Calculated properties

Ta2TiSi2C5 (P3m1), B dopant on a C site (B(C)) (next to 4 Si), 1 out of 15 / r²SCAN+SOC / substitution energy: 0.76 eV
NbRu5Al4 (P4/mmm), (110) surface, 6.4 Å film / HSEsol+SOC / density of states within about 0.2 eV of the Fermi level: 0.559 states/eV per atom
DySBr (Pmmn), two-dimensional crystal, layer count 2 / rVV10 / largest spin moment on one atom: 4.839 μB
Hf6FeNi (Fmmm) / PBEsol+DMFT / largest lasting moment of a d shell in the paramagnet: 0.358 μB / largest instantaneous moment of a d shell: 1.708 μB / mass enhancement of the quasiparticles: 1.146
TaNbW4 (P-3m1), (11-20) surface, 4.5 Å film / HSE / calculated band gap: 0.00 eV
CdSc2In (C2/m) / r²SCAN / volume: 22.1 Å³/atom
(100) YPt5Al2 surface (I4/mmm), film thickness 10.2 Å / r²SCAN / surface energy: 1.83 J/m2
TiCoNiCu (F-43m), Pt dopant on a Ni site (Pt(Ni)), 1 out of 8 / r²SCAN+rVV10 / density of states within about 0.4 eV of the Fermi level: 0.528 states/eV per atom
MgMnCo3O8 (C2), neutral He interstitial defect (He(i)), 26-atom simulation cell / N12 / net spin moment of the cell: 8 μB / largest spin moment on one atom: 2.592 μB
In7GaSe5S3 (P3m1) / PET-OMAD-S+D3(BJ) (machine-learned potential) / shear modulus (Hill average): 17.26 GPa / Young's modulus (Hill average): 44.81 GPa / elastic constant C11: 74.49 GPa / elastic constant C12: 29.17 GPa / elastic constant C13: 18.92 GPa / elastic constant C33: 56.09 GPa
Ga5P2As3 (Imm2) / PET-OMAD-S+D3(BJ) (machine-learned potential) / formation energy: -0.31 eV/atom
La3RuSn, (010)-cut slab, around 7 Å in thickness, indices relative to the ordered structure's axes, outermost La exchanged for Ce / GGA-PBEsol / density of states within about 0.2 eV of the Fermi level: 2.011 states/eV per atom / spin polarisation near the Fermi level: 37.94 % / largest spin moment on one atom: 0.309 μB
TiWCoPt (Pmmm), neutral Co-site vacancy (V(Co)), 32-atom simulation cell / r²SCAN / density of states within about 0.4 eV of the Fermi level: 0.848 states/eV per atom
Ga5P2Sb3 (Imm2), (100) surface, 8.3 Å film / HLE16 / electron affinity: 4.53 eV
Ir5In2Sn5 (I4mm), neutral Sn-site vacancy (V(Sn)) (site 1 of 2), vs. pure elements, 36 atoms/cell / MS-B86bl (remark: doubtful: it includes the strain energy of another functional's geometry) / formation energy: 3.35 eV
(001) alpha-CV2 surface, film thickness 5.0 Å / TASK / work function: 2.85 eV